Calculated properties

[r2SCAN+rVV10] antipolar Pbca HfO2 (010) slab in vacuum (6 cation layers), orientation referred to a 10.0 Å × 5.2 Å × 5.0 Å cell, in-plane strain εxx = εyy = +3%, uncovered faces (remark: the same calculation in HSE06 missed its lab check; the k-mesh can miss a band edge): ionisation energy (from the bulk band edge, mean of both faces) = 8.43 eV
[HSE06 on r2SCAN+rVV10 geometries] antipolar Pbca ZrO2 (100) slab in vacuum (6 cation layers), (a, b, c) = (10.1, 5.3, 5.1) Å for indexing, bare slab in a (2 × 1) simulation cell (remark: this method missed its lab check; the k-mesh can miss a band edge): ionisation energy (from the bulk band edge, mean of both faces) = 8.99 eV
[HSE06 on r2SCAN+rVV10 geometries] a free-standing (110) film of 4 cation layers cut from polar orthorhombic (Pca21) Hf0.5Zr0.5O2, polar axis c, Hf and Zr in alternate planes, bare (remark: not checked against measurements; the k-mesh can miss a band edge): ionisation energy (mean of both faces) = 6.70 eV, electron affinity (mean of both faces) = 1.53 eV, calculated band gap (counting any surface states) = 5.17 eV